TaSiTe [P4/nmm], neutral Si vacancy, 24-atom cell by r²SCAN -> DOS near EF (about ±0.4 eV) 0.483 states/eV per atom
BaSr2Nb2O8 [R3m] by MS2 (remark: doubtful: it includes the strain energy of another functional's geometry) -> alloy formation enthalpy from the R-3m parent compounds Ba3Nb2O8 and Sr3Nb2O8 15.88 meV/atom
(100)-oriented CrB-type manganese monoboride surface, 4.4 Å film by SOGGA (remark: doubtful: it includes the strain energy of another functional's geometry) -> γ_surf 4.18 J/m²
yttrium hexaboride [Pm-3m], Y-site Pt (PtY), 1 in 4 by HSE (remark: doubtful: it includes the strain energy of another functional's geometry) -> substitution energy E_sub 4.52 eV
(100)-oriented KNaCdSnS4 surface [I-4], 7.0 Å film by r²SCAN -> γ_surf 0.32 J/m²
ScInS3 [Cc], Sb substituting for S (next to 2 In and 1 Sc), 1 in 18 by GAM -> total spin moment per cell 0.997 μB, largest atomic spin magnetic moment 0.244 μB
Ti5Nb4 [Fmmm] by HSE -> mean atomic volume 17.4 Å^3/atom
YScAlN3 [P3m1] by r²SCAN -> unit-cell parameter a 3.186 angstrom, c-axis length 15.59 angstrom
NaSrAs [F-43m], (110) surface, 10.1 Å film by r²SCAN -> γ_surf 0.58 J/m²
YPt2GaSi [P4/nmm] by PET-OMAD-S (machine-learned potential) -> formation energy from the elements -1.08 eV per atom
(101)-oriented ordered Mg2.5Zn0.5Ag2 surface [P4/mmm], 9.8 Å film by r²SCAN -> DOS near EF (about ±0.2 eV) 0.381 states/eV per atom
(110)-oriented ordered Mg0.2Zn0.8Zr surface [P4/mmm], 9.4 Å film by GGA-PBEsol -> γ_surf 1.69 J/m²
(110)-oriented RuWO5 surface [Pmma], 4.0 Å film by HSE -> DOS near EF (about ±0.2 eV) 0.150 states/eV per atom
Ti3Ni4 [R-3], Ni-site Ta (TaNi) (14-fold site), 1 in 16 by GGA-PBEsol -> DOS near EF (about ±0.4 eV) 0.983 states/eV per atom
(110)-oriented VMo4Ir5 surface [P4/mmm], 3.9 Å film by r²SCAN -> γ_surf 3.07 J/m²
dizirconium silicide [I4/mcm], Zr-site Zn (ZnZr), 1 in 16 by r²SCAN -> unit-cell parameter a 6.610 angstrom, c-axis length 5.273 angstrom, average distance from the impurity site to the 15 nearest atoms 3.212 angstrom, relative variation of the volume per atom -0.987 %